Simulation summary

| Formula | Symmetry | Case | Theory | Remark | Result |
|---|---|---|---|---|---|
| HfSiO4 | I-4m2 | (100) surface plane, 3.7 Å film | PBE | - | surface energy per unit area 0.7 J m-2 |
| GeSiO4 | C222_1 | - | PBE | - | ΔHf -2.2 eV atom⁻¹ |
| Pd6SiGe2 | P-6 | - | revPBE | - | density of states N(E) averaged over approximately EF ± 0.4 eV 0.217 states/eV per atom |
| PdCrO2 | C2/m | - | LDA | - | unit-cell edge length a 4.735 Å; lattice parameter b 2.888 Å; c lattice constant 6.226 Å |
| HfTiGa2As2 | C2 | substitutional niobium on the titanium site (Nb_Ti), 1 in 6 | PBEsol | - | substitutional energy 0.1 eV |
| B2 PtAl | Pm-3m | (110) surface, 8.7 Å film | PBEsol | - | WF 4.8 eV |
| Te5Se | C2 | - | r2SCAN+rVV10 | doubtful: it includes the strain energy of another functional's geometry | ΔHf 0.0 eV atom⁻¹ |
| KRb3Ni2O4 | Amm2 | - | r2SCAN | doubtful: it includes the strain energy of another functional's geometry | Rb2NiO2–K2NiO2 mixing energy (I4/mmm endmembers as reference) 6.228 meV atom⁻¹ |